HSE06//r2SCAN+rVV10 predicts that the reaction HF(g) → HF(surface, split or whole) on HF/β-Si3N4(0001) (reconstructed, initially bare, HF coverage 4.7 nm⁻²) (in-plane supercell area: 1.50 nm2) (remark: not checked against measurements; a rebuilt layer, which a real surface needn't reach; its edge-sharing tetrahedra may be unusually reactive) has a mean reaction energy (from zero up to this coverage) of -3.87 eV and a mean reaction energy (from 2.7 per nm² up to this coverage) of -3.70 eV.
DFT-LDA predicts that a PtSSe (Se-Pt-S from the bottom) on ZrS2 bilayer in AbC BcA stacking (stacking notation starts at the bottom, capitals mark anions, common in-plane lattice imposed on the layers) (remark: not checked against measurements) has a valence band maximum relative to the vacuum above of -6.506 eV and a conduction band minimum relative to the vacuum above of -6.109 eV.
transition-state theory with Eckart tunneling on CCSD(T)//ωB97X-D3(BJ) predicts that the gas-phase reaction Al(CH3CH(CH3)O)(CH3)2 + PH3 → Al(CH3CH(CH3)O)(CH3)(PH2) + CH4 (remark: the same calculation in ωB97M-V missed its lab check on rates) has a log10 of the rate constant in cm³ molecule⁻¹ s⁻¹ (100 °C, high-pressure limit) of -30.1, a log10 of the rate constant in cm³ molecule⁻¹ s⁻¹ (200 °C, high-pressure limit) of -26.9, a log10 of the rate constant in cm³ molecule⁻¹ s⁻¹ (300 °C, high-pressure limit) of -24.7 and a log10 of the rate constant in cm³ molecule⁻¹ s⁻¹ (400 °C, high-pressure limit) of -23.1.
HSE06 hybrid DFT predicts that a Ge dangling bond (backed by three O) with added OH near the interface of GeO2 on Ge(001) (distance from interface 2 into the amorphous GeO2: 3.6 Å) (remark: one site in one model; the site was built around H, so may be tight; a lower structure may be missing; not checked against measurements) has a binding energy (positive if bound) relative to a free OH radical (Fermi level at the VBM of Ge) of 4.26 eV and a binding energy (positive if bound) relative to a free OH radical (Fermi level at the CBM of Ge) of 4.24 eV.
r2SCAN meta-GGA gives the complex formed by Sr replacing Zr and Cl replacing O in monoclinic ZrO2 (charge state -1, at the O site coordinated by 3 Zr at 2.05–2.16 Å) (remark: such values missed their lab check, which had only other elements) an initial-state Zr 3d binding-energy shift from the perfect crystal (one atom 2.8 Å from the defect's centre) of -0.18 eV, an initial-state Zr 3d binding-energy shift from the perfect crystal (one atom 2.9 Å from the defect's centre) of -0.07 eV, an initial-state Zr 3d binding-energy shift from the perfect crystal (one atom 4.1 Å from the defect's centre) of -0.38 eV and an initial-state Zr 3d binding-energy shift from the perfect crystal (one atom 4.2 Å from the defect's centre) of -0.10 eV.
CCSD(T)//ωB97X-D3(BJ) gives gaseous SbMe2(NHtBu) (name: (tert-butylamido)dimethylantimony) (remark: not checked against measurements) a vertical ionization energy of 8.29 eV and an adiabatic ionization energy of 7.46 eV.
ωB97M-V//ωB97X-D3(BJ) gives the gas-phase dissociative ionization e⁻ + WCl5(NEt2) → WCl5 + NEt2⁺ (rearranged) + 2 e⁻ (remark: not checked against measurements) a thermochemical threshold energy at 0 K of 7.01 eV.
r2SCAN+rVV10//rev-vdW-DF2 gives Al(CH3)3* → Al(CH3)2* + CH3* on PF3-precovered (3.0 nm⁻²) Al/Rh-terminated RhAl(110) (periodic surface cell of 1.01 square nanometres) (remark: the same calculation in rev-vdW-DF2 missed its lab check on clean surfaces' barriers; a bond is so stretched that an adsorbate may be little more than its pieces; an adsorbed state may be short-lived) an activation barrier from the adsorbed reactant of 0.05 eV.
r2SCAN on HSE06 geometries predicts that Pt at an interstitial site in corundum (Al2O3) (charge +1, spin 1/2, about C1 symmetry, nucleus: Al with 6 O at 1.84 to 2.01 Å, 4.0 Å from the atom with the most spin) has a quadrupole coupling eQVzz/h of ²⁷Al of 2.28 MHz and a net spin on the atom (in its Voronoi cell) of 0.006 electrons.
rev-vdW-DF2 predicts that an ordered monolayer of the phosphonic acid C6H7O3P (R-PO(OH)2 → RPO3H* + ½ H2, R = phenyl) on bare RuAl(110) (3.19 molecules per nm², 2 per cell) (remark: this kind of calculation missed its lab check; r2SCAN+rVV10's magnetism here may be an artefact; such tilts were far too large; a ring has leant over, and binds through its carbons) has a mean tilt of the tails from the surface normal of 70.5 degrees.
ωB97M-V/SMD//B3LYP-D4 gives the first transition state in the aqueous cleavage of the Si-O bond of Si(OH)2F-OH by two HF (3 further explicit waters, etchant at 1 mol/L, its parts already together, associative path; at this point: Si-F forms and 4 H transfers) a Si-O Wiberg bond order (bond to the leaving group) of 0.71, an intrinsic atomic orbital charge on the central Si of 1.97 e, an intrinsic atomic orbital charge on the leaving O of -0.90 e and a Si-F Wiberg bond order (forming bond) of 0.21.
r2SCAN meta-GGA predicts that an O atom (bonded to 3 Ga; 3.68 Å from the defect) at an O vacancy holding two H (charge +2; as one H on metal and a hydroxyl; the missing O was bonded to 3 Ga; nearest metals Ga at 1.8 Å, Ga at 1.8 Å, Ga at 2.5 Å, Ga at 3.3 Å and Ga at 3.4 Å) in amorphous Ga-Zn oxide (Ga:Zn = 5:1) (remark: not checked against measurements; a learned potential made the glass; without the cell's charged background, about 0.2 eV higher per unit of positive charge; with the core hole its sign may differ) has an initial-state O 1s binding-energy shift (relative to its element's mean in the defect-free film) of -0.21 eV and an initial-state O 1s binding-energy shift (relative to the same atom without the defect) of 0.18 eV.
harmonic transition-state theory on rev-vdW-DF2 predicts that the reaction Cu(hfac)(cod)* → Cu(CF3C(O)CC(CF3)O)(cod)* + H* on Al/Cu-terminated η2-CuAl(001) (axes b < c < a) (cod: 1,5-cyclooctadiene, hfac: hexafluoroacetylacetonate) (remark: this method missed its lab check on barriers; it probably has a faster way to split) has a log10 of the backward rate constant in s⁻¹ (300 °C, per site at unit coverages) of -1.1 and a log10 of the reaction probability per collision from the gas (300 °C) of 0.0.
LAK + defect scattering theory predicts that an added Ta atom in Ta2Si in #140 (kick-out configuration on an Si site) (remark: not checked against measurements; less reliable, as a host atom has left its site; spin-orbit coupling would change it) has a residual resistivity in the dilute limit (averaged over directions) of 72.5 μΩ cm per at.%.
transition-state theory on PBEsol predicts that a single Mn adatom at an A step (with a square microfacet) of Pt(111) (remark: the same calculation in r2SCAN+rVV10 missed its lab check on barriers) has a rate per path of hopping along the step's foot (25 °C) of 110 s⁻¹, a rate per path of hopping along the step's foot (100 °C) of 15000 s⁻¹, a rate per path of hopping along the step's foot (250 °C) of 4.2e+06 s⁻¹ and a rate per path of hopping along the step's foot (400 °C) of 9.6e+07 s⁻¹.
GGA-PBEsol predicts that randomly placed Ge atoms on Ru sites in Ru in P63/mmc (6.2 per 100 lattice sites) has a density of 12.4 g/cm³ and a volume change from the perfect crystal with as many sites (uncertain by 0.5 points or more) of 0.6 %.